DFT results

crystal  symmetry  system  method  result
ScNi4Au  F-43m  (111) surface  DFT (r2SCAN)  E_ads(O) from r2SCAN -0.88 eV; E_ads(C) from r2SCAN 1.98 eV; E_ads(C) − E_ads(O) (r2SCAN) 2.859 eV
GeSiTe3  No. 15  -  r2SCAN+rVV10  volume 35.2 A^3/atom